Computed values

[RPBE-D3//r2SCAN+rVV10] aniline adsorbed on amorphous SiO2 with 4.1 OH per nm², molecular adsorption, coverage 0.69 nm⁻² (remark: the same calculation in r2SCAN+rVV10 missed its lab check; one small patch, and a learned potential made the glass; the surface is metastable, as it has a lower form): adsorption energy (negative if bound) = -1.07 eV